Simulation summary

- low-density amorphous InGaZnO<sub>4</sub> (5.53 g/cm³), O atom (bonded to 2 In and 2 Zn; 3.40 Å from the defect) at an O vacancy holding two H (charge +2; as one H on metal and a hydroxyl; the missing O was bonded to 3 In and 1 Ga; nearest metals Ga at 1.9 Å, In at 2.3 Å, In at 2.4 Å, In at 2.6 Å and In at 3.5 Å): r2SCAN (remark: such values missed their lab check; a learned potential made the glass; includes a lasting rearrangement of the glass) NQCC C_Q for ¹⁷O 3.19 MHz, EFG tensor asymmetry 0.69
- amorphous In-Ga-Zn oxide (In:Ga:Zn = 5:1:6), O atom (bonded to 2 In and 1 Zn; to 2 In and 2 Zn without the defect; 2.21 Å from the defect) at an O vacancy holding two H (charge +2; as one H on metal and a hydroxyl; the missing O was bonded to 1 In, 1 Ga and 1 Zn; nearest metals Zn at 1.7 Å, Ga at 2.0 Å, In at 2.8 Å, Zn at 3.3 Å and Zn at 3.3 Å): r2SCAN (remark: such values missed their lab check; a learned potential made the glass) NQCC C_Q for ¹⁷O 4.93 MHz, EFG tensor asymmetry 0.59
- amorphous Ga-Zn-O with Ga:Zn = 1:1, O atom (bonded to 2 Ga and 2 Zn; 2.54 Å from the defect) at interstitial H (charge -1; as H on metal; nearest metals Zn at 1.7 Å, Zn at 1.9 Å, Ga at 2.4 Å, Ga at 3.2 Å and Zn at 3.3 Å): HSE06 on r²SCAN geometries (remark: such values missed their lab check; a learned potential made the glass; usually not the lowest form at this charge) NQCC C_Q for ¹⁷O 2.83 MHz
- amorphous Ga-Zn-O with Ga:Zn = 1:5, O atom (bonded to 1 Ga and 3 Zn; 3.09 Å from the defect) at an O vacancy (charge +2; the missing O was bonded to 4 Zn; nearest metals Zn at 1.9 Å, Zn at 2.4 Å, Zn at 2.7 Å, Zn at 2.8 Å and Ga at 3.1 Å): r2SCAN (remark: such values missed their lab check; a learned potential made the glass; includes a lasting rearrangement of the glass) NQCC C_Q for ¹⁷O 2.02 MHz, EFG tensor asymmetry 0.39
- amorphous InGaZnO_x (In/Ga/Zn molar ratio 2/1/1), O atom (bonded to 4 In; 3.72 Å from the defect) at interstitial H (charge -1; as a hydroxyl; nearest metals In at 2.5 Å, In at 2.7 Å, Zn at 2.8 Å, Zn at 2.8 Å and In at 2.9 Å): HSE06 on r²SCAN geometries (remark: such values missed their lab check; a learned potential made the glass; the structure isn't a minimum in HSE06; metals trap two of the electrons, and in HSE06 such forms are almost never as stable as charge +1; includes a lasting rearrangement of the glass) NQCC C_Q for ¹⁷O -3.01 MHz
- In<sub>2</sub>O<sub>3</sub> (amorphous), O atom (bonded to 3 In; 3.42 Å from the defect) at interstitial H (charge +1; as a hydroxyl; nearest metals In at 2.7 Å, In at 2.8 Å, In at 3.1 Å, In at 3.2 Å and In at 3.2 Å): HSE06 on r²SCAN geometries (remark: such values missed their lab check; a learned potential made the glass; includes a lasting rearrangement of the glass) NQCC C_Q for ¹⁷O 6.35 MHz
- amorphous Ga-Zn-O with Ga:Zn = 2:1, O atom (bonded to 2 Ga and 1 Zn; 2.98 Å from the defect) at an O vacancy (charge 0; the missing O was bonded to 3 Ga; nearest metals Ga at 1.4 Å, Ga at 1.6 Å, Ga at 2.3 Å, Ga at 3.4 Å and Zn at 3.4 Å): r2SCAN (remark: such values missed their lab check; a learned potential made the glass) NQCC C_Q for ¹⁷O 5.82 MHz, EFG tensor asymmetry 0.39
- amorphous In-Ga-O with In:Ga = 3:1, O atom (bonded to 4 In at 2.11 to 2.19 Å), non-defective cell, melt-quench realization 4: HSE06 on r²SCAN geometries (remark: such values missed their lab check; a learned potential made the glass) NQCC C_Q for ¹⁷O -1.03 MHz
- amorphous InGaZnO_x (In/Ga/Zn molar ratio 1/1/2), O atom (bonded to 2 In and 2 Zn at 1.98 to 2.13 Å), non-defective cell, melt-quench realization 2: LAK on r²SCAN geometries (remark: such values missed their lab check; a learned potential made the glass; the sign means little, as η is near 1) NQCC C_Q for ¹⁷O -1.62 MHz
- amorphous In-Ga-Zn oxide (In:Ga:Zn = 3:1:2), O atom (bonded to 3 In and 1 Zn at 2.00 to 2.24 Å), defect-free, quenched sample 4: r2SCAN (remark: such values missed their lab check; a learned potential made the glass; the sign means little, as η is near 1) NQCC C_Q for ¹⁷O -2.63 MHz, EFG tensor asymmetry 0.98
- amorphous In-Ga-Zn oxide (In:Ga:Zn = 10:1:1), O atom (bonded to 3 In; 3.66 Å from the defect) at an O vacancy (charge 0; the missing O was bonded to 3 In; nearest metals In at 1.3 Å, In at 1.9 Å, In at 2.5 Å, In at 3.6 Å and In at 3.6 Å): r2SCAN (remark: such values missed their lab check; a learned potential made the glass; includes a lasting rearrangement of the glass) NQCC C_Q for ¹⁷O 4.26 MHz, EFG tensor asymmetry 0.54
- amorphous InGaZnO_x (In/Ga/Zn molar ratio 1/3/6), O atom (bonded to 2 Ga and 2 Zn at 1.92 to 2.03 Å), non-defective cell, melt-quench realization 3: r²SCAN with semicore states (remark: such values missed their lab check; a learned potential made the glass) NQCC C_Q for ¹⁷O -1.96 MHz
- amorphous InGaZnO_x (In/Ga/Zn molar ratio 3/2/1), O atom (bonded to 4 In; 3.47 Å from the defect) at interstitial H (charge -1; as H on metal; nearest metals In at 1.9 Å, In at 1.9 Å, Zn at 2.7 Å, In at 3.2 Å and In at 3.3 Å): LAK on r²SCAN geometries (remark: such values missed their lab check; a learned potential made the glass; usually not the lowest form at this charge) NQCC C_Q for ¹⁷O -1.91 MHz
- amorphous In-Ga oxide (In:Ga = 1:2), O atom (bonded to 1 In and 2 Ga at 1.83 to 2.28 Å), defect-free, quenched sample 2: HSE06 on r²SCAN geometries (remark: such values missed their lab check; a learned potential made the glass) NQCC C_Q for ¹⁷O -5.46 MHz
- amorphous InGaZnO_x (In/Ga/Zn molar ratio 4/1/1), O atom (bonded to 2 In and 1 Ga; 2.72 Å from the defect) at interstitial H (charge -1; as H on metal; nearest metals In at 1.8 Å, In at 1.9 Å, Zn at 3.1 Å, In at 3.3 Å and Ga at 3.3 Å): LAK on r²SCAN geometries (remark: such values missed their lab check; a learned potential made the glass; usually not the lowest form at this charge) NQCC C_Q for ¹⁷O 3.38 MHz
- amorphous InGaZnO_x (In/Ga/Zn molar ratio 1/3/2), O atom (neighbours Ga at 1.83 Å (which has 4 O), Ga at 1.87 Å (4 O), Zn at 1.97 Å (4 O); 2.55 Å from the defect) at an O vacancy holding one H (charge +1; as H on metal; the missing O was bonded to 3 Ga and 1 Zn; nearest metals Ga at 1.8 Å, Ga at 2.2 Å, Ga at 2.3 Å, Zn at 2.3 Å and Ga at 2.9 Å): r2SCAN (remark: such values missed their lab check; a learned potential made the glass) NQCC C_Q for ¹⁷O 5.18 MHz, EFG tensor asymmetry 0.27